DFT results

Q: What does r2SCAN, with faces that a learned potential relaxed and DFT didn't give for FeNiPt2 in P4/mmm?
A: The E_form of a 5 nm particle from MLFF-relaxed slabs not re-relaxed in DFT is -0.043 eV per atom.

Task: estimate the r²SCAN result for Ca2Au4Zn3 in Cmce.
Answer: heat of formation -0.58 eV per atom

Q: What does r²SCAN give for In4GeSb2Te in I-4?
A: The total magnetic moment per atom is 0.00 μB per atom.

Task: estimate the r²SCAN result for Nb2SrO4 in No. 57.
Answer: calculated direct band gap 1.66 eV

Task: estimate the r²SCAN result for Ga5CuSc(111) in No. 123.
Answer: E_vac − EF 4.20 eV

Q: What does r2SCAN+rVV10 give for TlBSe3 in No. 9?
A: The calculated energy band gap is 1.03 eV.

Task: estimate the r²SCAN result for Ga2InN3(100) in No. 36.
Answer: surface energy γ 1.75 J/m²

Task: estimate the an optimally tuned hybrid (PBE-based, with a spin-orbit correction) result for BeMgTe2 in No. 122.
Answer: calculated energy difference ΔEg between the smallest direct and fundamental band gaps using the optimally tuned (OT) hybrid 0.00 eV

Task: estimate the r2SCAN+rVV10 result for Bi4SiTe7 in No. 164.
Answer: V/N 33.2 Å3/atom

Task: estimate the r²SCAN result for HfPd12Pb3 in P4/mmm.
Answer: ρ 12.99 g/cm³, E_compound − E_competing phases 0 meV per atom, cohesive energy per atom 4.47 eV per atom and total density of states (TDOS) at EF 0.18 per eV per atom

Q: What does the study of a defect in HSE06 (with r2SCAN+rVV10's lattice and size correction) give for the point defect As_Sn in Sn2SrO3 in No. 54?
A: The EC − ED (HSE06) is 0.61 eV, the defect acceptor charge transition level (CTL) relative to EV from the HSE06 hybrid functional is 2.24 eV and the min(ET − EV, EC − ET) for the deepest defect level in HSE06 is 0.61 eV.

Q: What does HSE06 with spin-orbit coupling where it matters, at 300 K give for Hg3TeS2 in C2 (carriers: holes)?
A: The hole density-of-states effective mass (HSE06) is 0.77 mₑ.